First-principles data

According to HSE06, O on N's site next to interstitial O in β-Si3N4 [P63/m] (charge 0, spin 1/2, on the N site with 3 Si at a mean 1.73 Å, about Cs symmetry, nucleus: N with 3 Si at 1.74 Å, 2.63 Å from the atom with the most spin) has a ¹⁴N A-tensor eigenvalue of smallest magnitude of -0.55 MHz, a ¹⁴N HFC principal value A_ii (second largest in magnitude) of -0.57 MHz, an A(¹⁴N) principal value (largest in magnitude) of 2.27 MHz and a core contribution to A_iso(¹⁴N) of -0.74 MHz. According to HSE06, B on Ga's site next to interstitial N in wurtzite GaN [P63mc] (charge +1, spin 1, about Cs symmetry, nucleus: N with 4 Ga at 1.89 to 1.94 Å, 2.77 Å from the atom with the most spin) has a ¹⁴N A-tensor eigenvalue of smallest magnitude of 3.19 MHz, a ¹⁴N HFC principal value A_ii (second largest in magnitude) of 3.30 MHz, an A(¹⁴N) principal value (largest in magnitude) of 6.71 MHz and a core contribution to A_iso(¹⁴N) of -1.07 MHz. At the HSE06 level, N on O's site next to a vacancy of O in Si2N2O [Cmc21] (charge +2, spin 1/2, about Cs symmetry, nucleus: N with 2 Si at 1.68 Å, part of the defect and with the most spin) shows a ¹⁴N A-tensor eigenvalue of smallest magnitude of -10.1 MHz, a ¹⁴N HFC principal value A_ii (second largest in magnitude) of -11.6 MHz, an A(¹⁴N) principal value (largest in magnitude) of 102 MHz and a core contribution to A_iso(¹⁴N) of -37.2 MHz.